r2SCAN+rVV10 run on Rh6Sc5Zr [Cmmm] finished: DOS within ~0.4 eV of E_F = 0.468 states/eV per atom
r2SCAN meta-GGA run on Fe3Pt13 [Amm2], neutral Fe vacancy defect (next to 3 Fe and 9 Pt), 32 atoms/cell finished: DOS within ~0.4 eV of E_F = 0.911 states/eV per atom, spin polarization near the Fermi level = -17.99 %, total spin moment m_s of the cell = 25.85 μ_B, largest single-site spin moment (m_max) = 3.468 μ_B
HSE06 hybrid DFT run on Ca2Pt7GaP3 [F222], Se substituting for P (4-fold site), 1 in 12 finished: DOS within ~0.4 eV of E_F = 0.235 states/eV per atom
r2SCAN meta-GGA run on Cu4Hf2Ni3 [C2/m], Mn incorporated on the Hf sublattice, substituted fraction x = 1/8 finished: DOS within ~0.4 eV of E_F = 0.515 states/eV per atom, spin polarization near the Fermi level = 0.34 %, total spin moment m_s of the cell = 4.288 μ_B, largest single-site spin moment (m_max) = 4.165 μ_B
HSE12s run on B2 RuTi, Hf incorporated on the Ru sublattice, substituted fraction x = 1/16 finished: DOS within ~0.4 eV of E_F = 0.364 states/eV per atom
HISS run on L12 MnNi3 [Pm-3m] finished: DOS within ~0.4 eV of E_F = 0.338 states/eV per atom, spin polarization near the Fermi level = -41.90 %, largest single-site spin moment (m_max) = 4.069 μ_B [lab value: ordered moment = 3.18 μB (for Mn, ordered alloy, average Mn moment)]
r2SCAN meta-GGA run on Mg3Y3Au2Al [P31m], Pb substituting for Mg, 1 in 9 finished: DOS within ~0.4 eV of E_F = 0.482 states/eV per atom
rMS-RPBEl run on linzhiite (iron disilicide), Be incorporated on the Si sublattice, substituted fraction x = 1/16 finished: DOS within ~0.4 eV of E_F = 0.222 states/eV per atom
DFT-LDA run on Bi2CdSn [I-42d], neutral Sn vacancy defect, 32 atoms/cell finished: DOS within ~0.4 eV of E_F = 0.469 states/eV per atom
r2SCAN+rVV10 run on Si3Y5 [P63/mcm], Ag incorporated on the Y sublattice (8-fold site), substituted fraction x = 1/30 finished: DOS within ~0.4 eV of E_F = 0.549 states/eV per atom
GGA-PBEsol run on GaPuRh [P31m] (remark: not the ground state) finished: DOS within ~0.4 eV of E_F = 2.149 states/eV per atom, spin polarization near the Fermi level = 69.57 %, largest single-site spin moment (m_max) = 4.670 μ_B
rev-vdW-DF2 run on Nb2Si2Ti [P4/mbm], Ge incorporated on the Si sublattice, substituted fraction x = 1/12 finished: DOS within ~0.4 eV of E_F = 0.391 states/eV per atom
HSE06+D3(BJ) run on TaSn4S7Se3 [P3m1] finished: DOS within ~0.4 eV of E_F = 0.122 states/eV per atom
HSE06+D3(BJ) run on PtSTe3Ti [P3m1], neutral Pt antisite on the Ti site, 24 atoms/cell finished: DOS within ~0.4 eV of E_F = 0.258 states/eV per atom, spin polarization near the Fermi level = 18.04 %, largest single-site spin moment (m_max) = 0.102 μ_B
GGA-PBEsol run on Al5CuTi [R3m], Ge incorporated on the Al sublattice (site 4 of 5), substituted fraction x = 1/20 finished: DOS within ~0.4 eV of E_F = 0.583 states/eV per atom
HSE06 hybrid DFT run on BiPd6Zr [P4/mmm] finished: DOS within ~0.4 eV of E_F = 0.325 states/eV per atom
HSE06 hybrid DFT run on Cu3ScY2 [P4/mmm] finished: DOS within ~0.4 eV of E_F = 0.545 states/eV per atom
GGA-PBEsol run on Co2AgCu4 [R3m], Au substituting for Co (site 1 of 2), 25% Au finished: DOS within ~0.4 eV of E_F = 0.644 states/eV per atom, spin polarization near the Fermi level = -50.90 %, total spin moment m_s of the cell = 4.828 μ_B, largest single-site spin moment (m_max) = 1.650 μ_B
GGA-PBEsol run on AgZr4 [I4/mmm], Cd incorporated on the Ag sublattice, substituted fraction x = 1/5 finished: DOS within ~0.4 eV of E_F = 0.955 states/eV per atom
GGA-PBEsol run on Nb4NiZr4 [I4/mmm] finished: DOS within ~0.4 eV of E_F = 1.250 states/eV per atom
GGA-PBEsol run on AuCu7Sn8 [P2/m] finished: DOS within ~0.4 eV of E_F = 0.330 states/eV per atom
r2SCAN meta-GGA run on W2MoCrN4 [P-62m] (remark: doubtful) finished: DOS within ~0.4 eV of E_F = 0.414 states/eV per atom, spin polarization near the Fermi level = 31.52 %, largest single-site spin moment (m_max) = 1.890 μ_B
r2SCAN meta-GGA run on Cr2FeNRh [P4/mmm] finished: DOS within ~0.4 eV of E_F = 0.821 states/eV per atom, spin polarization near the Fermi level = 15.80 %, largest single-site spin moment (m_max) = 2.982 μ_B
r2SCAN meta-GGA run on Cu5Pd2Rh [Fmmm] finished: DOS within ~0.4 eV of E_F = 0.865 states/eV per atom
r2SCAN meta-GGA run on Nb4Si5Ta2 [C2/c], Hf incorporated on the Ta sublattice, substituted fraction x = 1/8 finished: DOS within ~0.4 eV of E_F = 0.465 states/eV per atom
mBEEF run on A15 Nb3Sn [Pm-3n] finished: DOS within ~0.4 eV of E_F = 1.121 states/eV per atom
r2SCAN+rVV10 run on MoS4Ta [P-6m2] finished: DOS within ~0.4 eV of E_F = 0.334 states/eV per atom
r2SCAN meta-GGA run on Cu2STe [I-42d], neutral S vacancy defect, 32 atoms/cell finished: DOS within ~0.4 eV of E_F = 0.620 states/eV per atom
GGA-PBEsol run on C8Si5W3 [Cm] finished: DOS within ~0.4 eV of E_F = 0.236 states/eV per atom
DFT-LDA run on Pt2SSe3 [P3m1] finished: DOS within ~0.4 eV of E_F = 0.208 states/eV per atom
vdW-DF-cx run on Au2Pd6Pt [C2/m], neutral Au vacancy defect, 36 atoms/cell finished: DOS within ~0.4 eV of E_F = 1.514 states/eV per atom
GGA-PBEsol run on Ga2LaSc [P4/mmm], Li incorporated on the Ga sublattice, doped with 12.5% lithium finished: DOS within ~0.4 eV of E_F = 0.633 states/eV per atom